Computed values

When a neutral vacancy on the palladium sublattice (V_Pd) in orthorhombic PdS2 (Pd-rich regime) is calculated with r2SCAN+rVV10, the formation enthalpy is 1.29 eV. When a neutral Ca vacancy in CaAg8Zn4 (I4/mmm) (Ca-rich) is calculated with DFT-PBEsol, the formation enthalpy is 3.07 eV. We ran DFT-r2SCAN on a neutral vacancy on the zinc sublattice (V_Zn) in zinc hafnium oxide Zn2HfO4 (P4122) (Zn-rich regime) and found that its formation enthalpy is 5.44 eV. We ran DFT-r2SCAN on a neutral Cr vacancy in MgScCrS4 (Imma) (Cr-rich) and found that its formation enthalpy is 6.16 eV. We ran DFT-r2SCAN on a neutral vacancy on the indium sublattice (V_In) in Sm-Ir-In compound SmIrIn (P-62m) (In-rich regime) and found that its formation enthalpy is 2.27 eV. When a neutral vacancy on the tellurium sublattice (V_Te) in Li2MgGeTe4 (I-42m) (Te-rich regime) is calculated with DFT-r2SCAN, the formation enthalpy is 1.72 eV. When a neutral vacancy on the tungsten sublattice (V_W) in I-Cu2WSe4 (W-rich regime) is calculated with r2SCAN+rVV10, the formation enthalpy is 3.70 eV. When a neutral vacancy on the vanadium sublattice (v_V) in V-Ir-Al compound V6IrAl (Pm-3) (V-rich regime) is calculated with DFT-r2SCAN, the formation enthalpy is 3.07 eV. When a neutral vacancy on the tellurium sublattice (V_Te) in mercury cadmium telluride HgCdTe2 (P-4m2) (Te-rich regime) is calculated with r2SCAN+rVV10, the formation enthalpy is 1.80 eV. We ran DFT-r2SCAN on a neutral vacancy on the sulfur sublattice (V_S) in chalcopyrite CuGaS2 (S-rich regime) and found that its formation enthalpy is 2.96 eV. When a neutral vacancy on the scandium sublattice (V_Sc) in Sc-Mg-Pt compound Sc4MgPt5 (P4/mmm) (Sc-rich regime) is calculated with DFT-r2SCAN, the formation enthalpy is 2.54 eV. When a neutral O vacancy in Ni17O4(AsO6)2(AsO4)4 (P2/m) (O-rich) is calculated with r2SCAN+U, the formation enthalpy is 2.85 eV. We ran DFT-r2SCAN on a neutral vacancy on the nitrogen sublattice (V_N) in yttrium silver nitride Y3AgN (Imma) (N-rich regime) and found that its formation enthalpy is 4.14 eV. When a neutral N vacancy in Zr2N (P-3m1) (N-rich) is calculated with DFT-r2SCAN, the formation enthalpy is 4.15 eV. When a neutral vacancy on the scandium sublattice (V_Sc) in Sc-Pd-In compound Sc3Pd2In3 (P-62m) (Sc-rich regime) is calculated with DFT-r2SCAN, the formation enthalpy is 2.62 eV. We ran DFT (LDA) on a neutral vacancy on the calcium sublattice (V_Ca) in calcium platinum germanide Ca2Pt2Ge (C2/c) (Ca-rich regime) and found that its formation enthalpy is 2.68 eV. We ran DFT-r2SCAN on a neutral O vacancy in Na2MgHfO4 (P2/m) (O-rich) and found that its formation enthalpy is 7.08 eV. We ran DFT-r2SCAN on a neutral vacancy on the carbon sublattice (V_C) in hafnium tantalum niobium carbide Hf2Ta2NbC5 (R3m) (C-rich regime) and found that its formation enthalpy is 0.23 eV. When a neutral vacancy on the oxygen sublattice (V_O) in bismuth niobium oxide Bi3NbO7 (C2221) (O-rich regime) is calculated with DFT-r2SCAN, the formation enthalpy is 3.49 eV. When a neutral Cu vacancy in CuCd2GaTe4 (I-42m) (Cu-rich) is calculated with r2SCAN+rVV10, the formation enthalpy is 0.36 eV. When a neutral vacancy on the nickel sublattice (V_Ni) in ZnNiSi2O6 (C2/c) (Ni-rich regime) is calculated with r2SCAN+U, the formation enthalpy is 5.63 eV. When a neutral vacancy on the gallium sublattice (V_Ga) in samarium gallium telluride Sm2GaTe (Cmcm) (Ga-rich regime) is calculated with DFT-r2SCAN, the formation enthalpy is 2.62 eV. When a neutral vacancy on the tungsten sublattice (V_W) in zirconium tungsten oxide ZrWO4 (I41/amd) (W-rich regime) is calculated with r2SCAN+U, the formation enthalpy is 4.83 eV. When a neutral Sc vacancy in ScHf6N (C2/c) (Sc-rich) is calculated with DFT-r2SCAN, the formation enthalpy is 3.10 eV. When a neutral vacancy on the sulfur sublattice (V_S) in cadmium gallium bismuth sulfide CdGa4Bi4S (R3m) (S-rich regime) is calculated with r2SCAN+rVV10, the formation enthalpy is 2.74 eV. When a neutral vacancy on the copper sublattice (V_Cu) in Cu3GeSe4 (Pmn21) (Cu-rich regime) is calculated with DFT-r2SCAN, the formation enthalpy is 0.92 eV. We ran DFT-r2SCAN on a neutral vacancy on the oxygen sublattice (V_O) in lithium niobium oxide Li5Nb6O18 (P1) (O-rich regime) and found that its formation enthalpy is -1.03 eV. We ran r2SCAN+rVV10 on a neutral vacancy on the mercury sublattice (V_Hg) in magnesium mercury selenide MgHg2Se3 (Imm2) (Hg-rich regime) and found that its formation enthalpy is 2.29 eV. We ran DFT-r2SCAN on a neutral vacancy on the magnesium sublattice (V_Mg) in Mg-Au-Al compound Mg8Au6Al (R-3) (Mg-rich regime) and found that its formation enthalpy is 1.78 eV. We ran DFT-r2SCAN on a neutral vacancy on the nitrogen sublattice (V_N) in niobium nitride Nb3N2 (R-3c) (N-rich regime) and found that its formation enthalpy is 2.68 eV. When a neutral Al vacancy in Al2GeSe (I-42d) (Al-rich) is calculated with DFT-r2SCAN, the formation enthalpy is 2.41 eV. When a neutral vacancy on the germanium sublattice (V_Ge) in Ca2Ge7O16 (P-4b2) (Ge-rich regime) is calculated with PBE0, the formation enthalpy is 7.67 eV.